Simulation summary

We ran vdW-DF-C09 on Ag4PdCuSn2 [Pm] (ε_biax = +1.5% in the (001) plane) and found that its DOS near EF (about ±0.2 eV) is 0.297 states/eV per atom.
When YAlO3 [R32] is calculated with PBE, the conduction-band effective mass is 0.51 m_e.
We ran PBE on Li2TaNbO6 [Pmm2] and found that its volumetric mass density is 4.999 g/cm3, its mean nearest-neighbour (NN) spacing is 1.939 Å, its lattice constant a is 3.941 Å, its b is 7.883 Å, its lattice parameter c is 4.103 Å and its ⟨dNN⟩ (Li site, 12-fold coordination) is 2.708 Å.
When Cr3Pb [Pm-3n] is calculated with MACE-MPA-0 (machine-learned potential), the heat of formation is 0.65 eV atom⁻¹.
We ran SevenNet-0 (machine-learned potential) on Tl2SeBr6 [Fm-3m] and found that its volume is 32.9 Å3/atom.
When YLuSi2O7 [C2] is calculated with PBEsol, the minimum optical phonon frequency ω_min at the Γ point (imaginary modes negative) is 99.64 cm⁻¹.
In experiments on Mn2Sb (P4/nmm), the ordered moment is 2.1 μB (for Mn, site I, neutron diffraction). When tetragonal Mn2Sb [P4/nmm] is calculated with LAK (remark: not the ground state), the DOS near EF (about ±0.2 eV) is 0.619 states/eV per atom, the spin polarisation of the electronic states near the Fermi level is -44.40 % and the largest local spin magnetic moment μ_spin is 3.994 μB.
We ran mBJ on Pb2P2S7 [C2] (-0.5% [001] uniaxial strain) and found that its reciprocal of the direction-averaged inverse hole effective mass is 1.257 m_e.
We ran SevenNet-l3i5 (machine-learned potential) on La5YO9 [P3m1] and found that its G_Hill is 27.99 GPa, its Hill Young's modulus EH is 77.65 GPa, its c11 is 189.6 GPa, its c12 is 122.0 GPa, its c13 is 78.34 GPa and its c33 is 132.3 GPa.
We ran WC on ZnAuAlO4 [R3m] (remark: doubtful: it includes the strain energy of another functional's geometry) and found that its heat of formation is -1.42 eV atom⁻¹.
When La2ScAlO6 [P4/mmm] (at 2 GPa) is calculated with r²SCAN, the volume is 12.0 Å3/atom.
We ran PBEsol on Ag2PdSn [Pm] and found that its DOS near EF (about ±0.2 eV) is 0.359 states/eV per atom.